DFT results

We ran r2SCAN on Y3Fe7Co2 (R-3m) and found that its single-crystal elastic constant C11 is 182 GPa, its single-crystal elastic constant C12 is 63.9 GPa, its single-crystal elastic constant C13 is 74.4 GPa, its single-crystal elastic constant C33 is 221 GPa, its single-crystal elastic constant C44 is 61.8 GPa and its single-crystal elastic constant C14 is 5.5 GPa.
When ordered Mg0.5Zn1.5IrSi (P3m1) is calculated with r2SCAN, the interband contribution to ε2 at 3 eV is 14 and the interband contribution to ε2 at 5 eV is 9.8.